Formula	Case	Theory	Remark	Result
the aqueous cleavage of the Si-H bond of SiH(SiH3)2-H (a cluster model of silicon) by F⁻	6 further explicit waters, etchant at 1 mol/L, associative path	PBE0-D3(BJ)/SMD//B3LYP-D4	this method missed its lab check	Gibbs energy barrier at 25 °C (largest rise from the reactants or any minimum reached first) 104.6 kJ/mol; log10 of the Eyring rate per bond in s⁻¹ (25 °C, 1 mol/L of etchant) -5.5
neutral Sn–O bond hydrolysis in Sn(OH)F₂–OSn(OH)₃ (SnO₂ cluster model) in water	model with 3 extra explicit waters, bond hydrolysis in pure water	r²SCAN-D4/SMD//B3LYP-D4	this method missed its lab check; the metal has fewer neighbors than in many solids, so may react far more easily than its film; the metal may hold too few waters; ωB97M-V's barriers on metals are below measured ones; forms with a further bridge, which can be much lower, were left out	Gibbs energy barrier at 25 °C (largest rise from the reactants or any minimum reached first) 53.2 kJ/mol; log10 of the Eyring rate per bond in s⁻¹ (25 °C, in pure water) 3.5
rupture of the Si-N bond of Si(NHSiH₃)₂F-NHSiH₃ (cluster model of silicon nitride) by CH3COOH in aqueous solution	associative alternative to the lowest reaction path identified, at 1 M etchant with 3 more explicit waters	PBE0-D3(BJ)/SMD//B3LYP-D4	this method missed its lab check; ωB97M-V's Si-N barriers are far below those from measured etch rates	Gibbs energy barrier at 25 °C (largest rise from the reactants or any minimum reached first) 56.8 kJ/mol
Si–N hydrolysis at SiF₂-NH in cyclic SiF₂NH(SiH₂NH) (silicon nitride cluster model, aq, H₃PO₄-assisted)	plus 3 explicit H2O, etchant conc. 1 M, proceeding associatively	ωB97M-V/SMD//B3LYP-D4	this method missed its lab check; another path, with a much lower barrier, may be taken instead; ωB97M-V's Si-N barriers are far below those from measured etch rates	Gibbs energy barrier at 25 °C (largest rise from the reactants or any minimum reached first) 42.6 kJ/mol; log10 of the Eyring rate per bond in s⁻¹ (25 °C, 1 mol/L of etchant) 5.3
aqueous cleavage of the Ti-N bond of Ti(OOH)(OH)2-NHTi(OH)3 (a cluster model of titanium nitride in peroxide) by HO2⁻ (keeping its O-O bond)	+3 explicit H₂O, c(etchant) = 1 mol/L, metal first coordinates the entering group, alternative to the most favorable path found	PBE0-D3(BJ)/SMD//B3LYP-D4	this method missed its lab check; the metal has fewer neighbors than in many solids, so may react far more easily than its film; the metal may hold too few waters; ωB97M-V's barriers on metals are below measured ones; forms with a further bridge, which can be much lower, were left out	Gibbs energy barrier at 25 °C (largest rise from the reactants or any minimum reached first) 59.0 kJ/mol
silicon–oxygen bond rupture by F⁻ together with NH₄⁺ in water for the Si(CH₃)₂(OH)–OSi(OH)₃ cluster representing a low-k organosilicate	3 additional explicit water molecules, 1 M preassociated etchant, associative pathway	ωB97M-V/SMD//B3LYP-D4	this method missed its lab check	Gibbs energy barrier at 25 °C (largest rise from the reactants or any minimum reached first) 69.2 kJ/mol; log10 of the Eyring rate per bond in s⁻¹ (25 °C, 1 mol/L of preassociated etchant) 0.7
the aqueous cleavage of the Mo-O bond of MoO2(OH)-OMoO2OH (a cluster model of MoO3) by OH⁻	4 further explicit waters, etchant at 1 mol/L, hydrolysis	r²SCAN-D4/SMD//B3LYP-D4	this method missed its lab check; the metal has fewer neighbors than in many solids, so may react far more easily than its film; the metal may hold too few waters; ωB97M-V's barriers on metals are below measured ones; forms with a further bridge, which can be much lower, were left out	Gibbs energy barrier at 25 °C (largest rise from the reactants or any minimum reached first) 48.8 kJ/mol; log10 of the Eyring rate per bond in s⁻¹ (25 °C, 1 mol/L of etchant) 4.3
H₃O⁺-mediated Si–N hydrolysis in the SiN_x cluster model SiF₃-NHSi(OH)₃ in aqueous acid	associative alternative to the lowest reaction path identified, at 1 M etchant with 3 more explicit waters	ωB97M-V/SMD//B3LYP-D4	this method missed its lab check; ωB97M-V's Si-N barriers are far below those from measured etch rates	Gibbs energy barrier at 25 °C (largest rise from the reactants or any minimum reached first) 59.5 kJ/mol
aqueous-phase Si-N cleavage by HF + HCl in Si(NH₂)(OH)₂-N(SiH₃)₂ (SiN cluster model)	3 additional explicit water molecules, 1 M preassociated etchant, associative pathway	ωB97M-V/C-PCM//B3LYP-D4	this method missed its lab check; probably overstates the barrier, as another protonated group would leave first; ωB97M-V's Si-N barriers are far below those from measured etch rates	Gibbs energy barrier at 25 °C (largest rise from the reactants or any minimum reached first) 27.8 kJ/mol; log10 of the Eyring rate per bond in s⁻¹ (25 °C, 1 mol/L of preassociated etchant) 7.9
H₂O₂/F⁻ oxidation of the Si-Si bond in the silicon cluster model SiF₃-SiH₃, in water	3 additional explicit waters, 1 M preassociated etchant, alternative (not the lowest) path, multistep oxidation	ωB97M-V/SMD//B3LYP-D4	this method missed its lab check	Gibbs energy barrier at 25 °C (largest rise from the reactants or any minimum reached first) 37.8 kJ/mol
Si–Si bond scission in SiH(OH)₂-SiH₃ (Si cluster model) by aqueous F⁻ in the presence of NH₄⁺	explicit solvation by 3 extra waters, 1 molar etchant in preassociated form, associative channel, distinct from the lowest channel identified	ωB97M-V/SMD//B3LYP-D4	this method missed its lab check	Gibbs energy barrier at 25 °C (largest rise from the reactants or any minimum reached first) 50.2 kJ/mol
cleavage of the Si–O bond in Si(OH)F₂-OH by HF in combination with H₃PO₄, in aqueous solution	3 additional explicit water molecules, 1 M preassociated etchant, associative pathway	ωB97M-V/SMD//B3LYP-D4	this method missed its lab check	Gibbs energy barrier at 25 °C (largest rise from the reactants or any minimum reached first) 32.6 kJ/mol; log10 of the Eyring rate per bond in s⁻¹ (25 °C, 1 mol/L of preassociated etchant) 7.1